First-principles data

[r2SCAN] heavily B-doped diamond (Fd-3m, doping concentration 5.5 × 10²¹ cm⁻³, 3.12% of C lattice sites), periodic array of neutral dopants, at the undoped r2SCAN lattice (remark: not checked against measurements): calculated strain-only band gap change ΔEg on doping = -0.022 eV
[HSE06] aluminum nitride (AlN), Ga(Al)–Mg(Al), charge 0, spin 1/2, about Cs symmetry, nucleus: Al with 4 N at 1.87 to 1.90 Å, 1.9 Å from the atom with the most spin, mean of 2 alike (remark: the isotropic part lacks core polarization): isotropic ²⁷Al HFCC = -26.0 MHz, ²⁷Al anisotropic hyperfine constant b (A∥ = a + 2b) = 1.02 MHz
[r2SCAN] amorphous multicomponent oxide with In, Ga and Zn cations in a mole ratio of 10:1:1, O atom (bonded to 2 In and 1 Ga; 3.34 Å from the defect) at an O vacancy (charge +2; the missing O was bonded to 2 In and 1 Zn; nearest metals In at 2.4 Å, Zn at 2.5 Å, In at 2.6 Å, In at 3.3 Å and In at 3.6 Å) (remark: not checked against measurements; a learned potential made the glass; the structure isn't a minimum in HSE06; includes a lasting rearrangement of the glass; without the cell's charged background, about 0.2 eV higher per unit of positive charge; with the core hole its sign may differ): O 1s binding energy shift in the initial-state approximation, relative to the O mean in the pristine film = -0.01 eV, initial-state ΔBE(O 1s) vs. the same atom without the defect = 0.35 eV
[PBE0-D3(BJ)/SMD//B3LYP-D4] aqueous-phase Ge–Ge cleavage reaction of Ge(GeH3)(OH)2-GeH3 (a cluster model for Ge) with HF, 2 further explicit waters, etchant at 1 mol/L, direct path with no adduct (remark: this method missed its lab check): Gibbs free energy of the reactant complex relative to the separated reactants at 25 °C = 13.4 kJ mol⁻¹, ΔG(TS1) relative to reactants at infinite separation, Ge-F forms, Ge-Ge breaks, 2 H transfers, 25 °C = 139.3 kJ mol⁻¹, Gibbs free energy of the intermediate (bond cleaved, new group on the central atom) relative to the separated reactants at 25 °C = 125.7 kJ mol⁻¹, Gibbs free energy of the product complex relative to the separated reactants at 25 °C = 9.3 kJ mol⁻¹
[HSE06 ΔSCF on r²SCAN+rVV10 geometries] clean β-Ga2O3(010) slab, F atom (in F4Mo; bonded to Mo; F-Mo 1.83 Å) of reacted MoF6 (split into F4Mo (on Ga and O) and 2 × F (on Ga)), coverage 0.73 per nm² (remark: its lab check passed, but had no case like this; the surface is metastable, as it has a lower form; other products may be lower; less sure, as electrons probably drifted into a level that the hole pulls down): binding energy Eb of the fluorine 1s level with respect to the vacuum level of the surface without adsorbates (calibrated to one measured line) = 691.08 eV
[PBEsol ΔSCF on r²SCAN+rVV10 geometries] GaN(10-10) (clean surface), N atom (bonded to 2 H and N, and to Ga of the surface; donating an H bond to N; one of 2 alike) of intact adsorbed N2H4, coverage 1.01 per nm² (remark: its lab check passed, but had no case like this): binding energy Eb of the nitrogen 1s level with respect to the vacuum level of the surface without adsorbates (calibrated to one measured line) = 406.43 eV, N 1s chemical shift referenced to the substrate's own N 1s line = 4.35 eV
[DLPNO-CCSD(T)/CBS//B3LYP-D4 plus ωB97M-V/SMD solvation] H2O2(aq) + Sc(OH)2(OScF(OH)(H2O))(H2O)(aq) → ScF(OH)(OOH)(H2O)(aq) + Sc(OH)3(H2O)(aq), undissociated molecules at 1 mol/L in pure water, no explicit solvent (remark: checked against only a few measurements): Gibbs free energy of reaction at 25 °C = 21.4 kJ mol⁻¹
[HSE06] unsaturated bond on a Si atom bonded to three other Si atoms, close to the interface of HfO2 on Si(001), 0.6 Å into the Si from interface 1, the upper (001) face of Si against HfO2, total charge 0, reaction: Si• + HF → Si-F + H (remark: one path at one site in one model; an end point may not be fully relaxed; not checked against measurements): ΔE of reaction, isolated reactants to isolated products = 0.62 eV
[ωB97M-V/C-PCM//B3LYP-D4] Ge–O bond cleavage in Ge(OH)F2-OSiH3 (a cluster model of SiGe oxide) by HF in aqueous solution, 3 further explicit waters, etchant at 1 mol/L, associative path (remark: this method missed its lab check): ΔG(isolated reactants → Ge–O cleavage TS4) at 25 °C = 11.1 kJ mol⁻¹, Gibbs free energy of the product complex relative to the separated reactants at 25 °C = 3.8 kJ mol⁻¹
[HSE06] substitutional Ga on the As site near the interface of Al2O3 on In0.5Ga0.5As(110), 9.1 Å into the In0.5Ga0.5As from interface 2, the lower (110) face of In0.5Ga0.5As against Al2O3, at a site bonded to 2 Ga + 2 In (remark: one site in one model; this method missed its lab check; includes rebonding): vertical charge transition level above the In0.5Ga0.5As VBM (charge -1 → -2) = 0.86 eV, Franck-Condon relaxation energy in charge state -2 after the vertical transition from -1 = 0.34 eV, configuration-coordinate difference ΔQ between the -1 and -2 charge states = 9.3 amu^½ Å
[G0W0@ωB97X-D3(BJ)//ωB97X-D3(BJ)] gaseous SnMe3(vinyl), name: trimethyl(vinyl)tin (remark: not checked against measurements): BE of occupied level 2 (levels counted from the highest, degeneracies grouped) = 10.1 eV, BE of occupied level 3 (levels counted from the highest, degeneracies grouped) = 10.6 eV, BE of occupied level 4 (levels counted from the highest, degeneracies grouped) = 13.6 eV, BE of occupied level 5 (levels counted from the highest, degeneracies grouped) = 14.0 eV, BE of occupied level 6 (levels counted from the highest, degeneracies grouped) = 14.3 eV, BE of occupied level 7 (levels counted from the highest, degeneracies grouped) = 14.8 eV
[r²SCAN+rVV10] Si(111) covered with hydrogen except at the reacting site, band of the Si-Si stretch of SiH bonded to two Cl and Si (mixed with the symmetric Si-Cl stretch of Cl bonded to Si; motion of the slab's own bonds; one mode per cell) at the reacting site after the step SiH2Cl2(g) → SiHCl2* + H* (at two neighbouring top atoms (bare Si and bare Si)), 1.2 nm² cell (remark: not checked against measurements; the product may have lower forms; less sure, as it couples to atoms that were held): surface-normal component of the infrared intensity per cell = 2.0 km/mol
[r²SCAN+rVV10] strontium- and tin-codoped wurtzite GaN, with 16.7% and 16.7% of cation sites occupied, respectively, stress-free, one quasi-random Ga32Sr8Sn8N48 cell, uniform polarization reversal through the layered hexagonal structure: average anion displacement during polarization switching, measured against the cations = 1.298 angstrom, average effective charge carried by an anion during switching = -2.99 e
[PBEsol] NH2/NH-terminated amorphous Si3N4 (4.3 NH2/nm², 4.3 NH/nm²), band of the antisymmetric deformation of CH3 bonded to N (12 modes per cell) at the reacting site after the step N-H* + Hf(NMe2)4 → N-Hf(NMe2)3* + HNMe2, 1.2 nm² cell (remark: not checked against measurements; one small patch, and a learned potential made the glass; the product may have lower forms; rough, from few k-points): per-cell infrared absorption intensity summed over x and y in the surface plane = 87 km/mol
[r²SCAN ΔSCF] zinc-blende GaAs (space group F-43m), Se on As's site next to Sn on Ga's site, charge 0, atom: Sn with 3 As at 2.68 to 2.69 Å and 1 Se at 3.17 Å, part of the defect (remark: such values missed their lab check, which had only other elements; one k-point can split like atoms by about 0.3 eV): Sn 3d core-level binding energy shift relative to substitutional Sn on the Ga site in charge state +1 = -1.34 eV, initial-state term of ΔEB(Sn 3d) (reference: Sn on the Ga site, defect charge +1) = -1.40 eV, final-state contribution to the Sn 3d core-level shift relative to Sn on the Ga site in charge state +1 = 0.06 eV
[PBEsol] Ir (space group Fm-3m), solute W on the (111) surface, unreconstructed, with the B step (close-packed, with a triangular microfacet), on the vicinal (332) surface with terraces 12.5 Å wide, one W per 8.1 Å of step, with W in place of a top-layer Ir atom at the step's foot (remark: converged only to about 0.04 eV): work function minus that of the bare surface = -0.03 eV
[r2SCAN] C-type dysprosia, Cr(i): Cr–O nearest-neighbour bond length for charge +5 = 1.73 angstrom, Cr–O nearest-neighbour bond length for charge +4 = 1.80 angstrom, Cr–O nearest-neighbour bond length for charge +3 = 2.04 angstrom, Cr–O nearest-neighbour bond length for charge +1 = 2.19 angstrom
[DD-r²SCAN] α-quartz germania, V(O), net spin 0 μB at charge +2 and 1 μB at charge +1 (remark: one charge is never the lowest (negative U); an unsure charge correction; such values missed their lab check): Franck–Condon shift dFC in charge state +2, from the geometry of charge state +1 = 2.36 eV
[r2SCAN] •As≡Ga3 dangling bond with an added Cl, near the interface of HfO2 on GaAs(110), 1.1 Å into the GaAs from interface 2, the lower (110) face of GaAs against HfO2 (remark: one site in one model; the site was built around H, so may be tight; a lower structure may be missing; the passivant doesn't stay bonded at the defect; the defect moves or rebonds away from this site; its depth differs with its charge; not checked against measurements): Cl binding energy at fixed charge state q = -1 (free-atom reference, positive = bound) = 2.98 eV, binding energy relative to an isolated Cl atom (positive if bound) with the Fermi level at the valence band maximum of GaAs = 2.98 eV, E_bind(Cl) (isolated-atom reference, exothermic positive, EF at midgap of GaAs) = 3.17 eV, binding energy relative to an isolated Cl atom with the Fermi level at the conduction band minimum of GaAs (positive = bound) = 3.59 eV
[r2SCAN] amorphous InZnO_x (In/Zn = 1/1), In atom (bonded to 6 O; to 5 O without the defect; 2.75 Å from the defect) at interstitial H (charge -1; as a hydroxyl; nearest metals Zn at 2.5 Å, In at 2.6 Å, In at 2.8 Å, Zn at 2.8 Å and In at 3.5 Å) (remark: such values missed their lab check, which had only other elements; a learned potential made the glass; it may ionize in a larger cell; metals trap two of the electrons, and in HSE06 such forms are almost never as stable as charge +1; includes a lasting rearrangement of the glass): ¹¹⁵In C_Q = 169 MHz, quadrupolar asymmetry = 0.42
[r2SCAN] 4H-silicon carbide, Mg(Si)–P(C), 4H polytype, charge -1, C3v symmetry, local vibrational mode: the highest of 5, mostly of atoms other than the defect's Mg, 2-fold degenerate (remark: may lie within the host's longitudinal optical band): squared amplitude of the normalized mass-weighted eigenvector on a C atom 2.04 Å from the defect Mg, largest of 3 such values = 0.23, fraction of the mode's kinetic energy on a C atom 2.04 Å from the defect's Mg atom (2nd largest fraction among 3 such atoms) = 0.20, fraction of the mode's kinetic energy on a C atom 2.04 Å from the defect's Mg atom (3rd largest fraction among 3 such atoms) = 0.19
[r²SCAN+rVV10//rev-vdW-DF2] overlayer of CH3 on Al-terminated Ni2Al3(10-11), 1.21 nm² cell (remark: not checked against measurements): average binding energy per adsorbate at 0.8 per nm², with negative meaning bound = -2.53 eV, average binding energy per adsorbate at 4.1 per nm², with negative meaning bound = -2.44 eV, average binding energy per adsorbate at 5.8 per nm², with negative meaning bound = -2.32 eV, average binding energy per adsorbate at 8.3 per nm², with negative meaning bound = -2.20 eV, average binding energy per adsorbate at 9.1 per nm², with negative meaning bound = -2.04 eV, average binding energy per adsorbate at 9.9 per nm², with negative meaning bound = -1.92 eV
[r2SCAN] hafnium mononitride (HfN) (space group No. 225), K(Hf), rich limits set by the pure elements or spontaneous vacancies, ignoring other compounds (remark: not checked against measurements): solution energy of K under Hf-rich conditions, relative to bulk K = 3.24 eV, solution energy of K under N-rich conditions, relative to bulk K = 2.35 eV
[r2SCAN] amorphous Ga-Zn oxide (Ga:Zn = 1:1), O atom (bonded to 2 Ga and 1 Zn; 2.92 Å from the defect) at an O vacancy with one H 2.5 Å away (charge -1; as H on metal; the missing O was bonded to 1 Ga and 2 Zn; the metals nearest to the vacant site are Ga at 1.6 Å, Zn at 1.7 Å, Zn at 2.2 Å, Ga at 2.9 Å and Ga at 3.3 Å) (remark: not checked against measurements; a learned potential made the glass; metals trap two of the electrons; without the cell's charged background, about 0.2 eV higher per unit of positive charge; with the core hole its sign may differ): O 1s binding energy shift in the initial-state approximation, relative to the O mean in the pristine film = 0.15 eV, initial-state ΔBE(O 1s) vs. the same atom without the defect = 0.04 eV
[optB88-vdW//rev-vdW-DF2] the reaction Ti(N(CH3)2)2Cl2* → Ti(N(CH3)2)2Cl* + Cl* on Al-terminated Al3Ti(110) precovered with 2.9 N(CH3)2 per nm², 1.4 nm² cell (remark: the same calculation in rev-vdW-DF2 missed its lab check on clean surfaces' barriers; the barrier may be too high, as the path starts above the reactants' lowest state; the program warned about an electronic state; the layer rearranges into a higher form than its reference, and a lower one may exist): transition-state energy relative to the gas-phase reactant = -0.27 eV, transition-state energy relative to that on the clean surface, both referenced to the gas phase = 1.44 eV
[rev-vdW-DF2] decomposition of surface-bound CH3CH2OH to surface-bound CH3CHOH and H on Mo(110) with 2.7 coadsorbed CH2CHCH2 per nm², 1.12 nm² cell (remark: this method missed its lab check on clean surfaces' barriers; any barrier to entering the layer is left out): transition-state energy relative to the gas-phase reactant = 0.00 eV
[r2SCAN] one carbon atom introduced into the amorphous Ti42C17N41 structure, in one cell, at the most stable site, with nearby atoms C 1.41, C 1.45, Ti 2.05, Ti 2.57 Å away (remark: a most stable site has a host atom moved to another place, and a lower one may have been missed; a learned potential made the glass): C net atomic charge (Bader partitioning) = -0.63 e, approximate partial atomic volume of carbon = 4.8 Å3, greatest distance moved by a host atom (one of the carbon atoms) = 1.63 angstrom
[DD-r²SCAN] Si2N2O (space group Cmc21), F on O's site next to N on O's site, in its lowest form at each charge (remark: the supercell may bias an open shell's anisotropy; not checked against measurements): rate of change of the formation energy with equibiaxial tensile strain in (001), charge +1, Fermi level at the top of the valence band = -29 meV/%, slope of defect formation energy vs. tensile strain, uniaxial stress along [100], charge +1, Fermi level at the valence band edge = 24 meV/%
[PBEsol] Mg_5 cluster on 1L-MoTe2, unreacted with the surface (remark: the same calculation in r2SCAN+rVV10 missed its lab check): ΔE(upright or heaped − flat-lying) = 0.41 eV
[HISS] rutile stannic oxide (space group No. 136), Zn(Sn), net spin 1 μB at charge -1 and 0 μB at charge -2 (remark: from an extrapolated curve; such barriers missed their lab check, and real ones can be far lower): classical barrier to hole trapping by the defect in charge state -2, from configuration-coordinate curves = 0.07 eV
[HSE06-D3(BJ)//r²SCAN+rVV10] MgO(100) at zero adsorbate coverage, reaction MgCl2(PEt3)* + 2 H* (on O) → Mg vacancy holding 2 H + MgCl2(PEt3)(g) at a top Mg atom (originally bonded to 5 O), 1.41 nm² cell (remark: not checked against measurements; a state may be metastable): desorption energy (E_des) of the etch product = 3.76 eV
[ωB97M-V/C-PCM//B3LYP-D4] aqueous-phase silicon–oxygen bond cleavage by F⁻ in hydrogen silsesquioxane modeled as the SiH2(OSiH3)–OSiH3 cluster, 3 further explicit waters, etchant at 1 mol/L, associative path (remark: this method missed its lab check; the change with temperature is unreliable; rough, as its top isn't a saddle): log10 of the pseudo-first-order Eyring rate constant per bond in s⁻¹ at 80 °C and 1 mol/L etchant = 1.2